Formula, Case, Method, Remark, ΔE vs. F(ads) [eV]
subsurface interstitial F under the Al-terminated γ-TiAl(110) surface, "indices of the four-atom cell, the most weakly bound atom of an adsorbed layer of 4.4 F atoms/nm² (3 per cell), with the others left on the surface, most stable site 2.15 to 5 Å deep", rev-vdW-DF2, this method missed its lab check on pure metals, 2.51
subsurface interstitial F under the Si-terminated PtSi(011) surface, "axes b < a < c, the most weakly bound atom of an adsorbed layer of 10.1 F atoms/nm² (8 per cell), with the others left on the surface, most stable site 2.37 to 4.73 Å deep", r²SCAN+rVV10 on rescaled rev-vdW-DF2 geometries, "the same calculation in rev-vdW-DF2 missed its lab check on pure metals; the layer reconstructs the surface, and other reconstructions may be lower; metastable, as a structure with a displaced host atom lies lower; reference state: metastable, as a structure with a displaced host atom lies lower", 3.95
F absorbed interstitially just under the (111) surface of Pd, "least tightly bound of 3 adsorbed F per cell (5.0 per nm²), incorporated at its most favorable site 2.15 to 4.3 Å into the slab, with the others kept on the surface", rev-vdW-DF2, this method missed its lab check on pure metals; a host atom moved far off its site, 2.57
subsurface F_i at the N-terminated ε-TaN(10-11) surface, "4 F adatoms per cell (4.8 nm⁻²), the most weakly bound one moved to its preferred subsurface site no deeper than 2.15 Å while the rest remain adsorbed", RPBE on rescaled rev-vdW-DF2 geometries, "the same calculation in rev-vdW-DF2 missed its lab check on pure metals; metastable, as a structure with a displaced host atom lies lower", 4.05
subsurface F interstitial at the Si-terminated (112) surface of tetragonal MoSi2, "8 F adatoms per cell (9.7 nm⁻²), the most weakly bound one moved to its preferred subsurface site no deeper than 2.15 Å while the rest remain adsorbed", RPBE on rescaled rev-vdW-DF2 geometries, the same calculation in rev-vdW-DF2 missed its lab check on pure metals, 5.52
subsurface interstitial F under the Si/Ti-terminated C54-TiSi2(131) surface, "axes a < b < c, the most weakly bound atom of an adsorbed layer of 5.4 F atoms/nm² (4 per cell), with the others left on the surface, most stable site 2.15 to 4.3 Å deep", r²SCAN+rVV10 on rescaled rev-vdW-DF2 geometries, "the same calculation in rev-vdW-DF2 missed its lab check on pure metals; metastable, as a structure with a displaced host atom lies lower", 3.04
F absorbed interstitially just under the (111) surface of Cu, "3 F adatoms per cell (5.9 nm⁻²), the most weakly bound one moved to its preferred subsurface site no deeper than 2.15 Å while the rest remain adsorbed", BEEF-vdW on rescaled rev-vdW-DF2 geometries, "the same calculation in rev-vdW-DF2 missed its lab check on pure metals; a host atom moved far off its site; metastable, as a structure with another adatom moved lies lower", 2.02